Computed values

AgZnF3 (R-3c) was studied in DFT (r2SCAN) (remark: has imaginary modes; without LO-TO splitting), where its top zone-centre optical mode equals 514 1/cm.

YAlSe3 (Pm) was studied in r2SCAN+rVV10 (remark: without LO-TO splitting), where its top zone-centre optical mode equals 419 1/cm.

Within DFT (r2SCAN), LaRhIrO6 (P-31c) (remark: without LO-TO splitting) is found to have a top zone-centre optical mode of 690 1/cm.

Sr2TmSbO6 (P21/c) was studied in DFT (r2SCAN) (remark: without LO-TO splitting), where its top zone-centre optical mode equals 759 1/cm.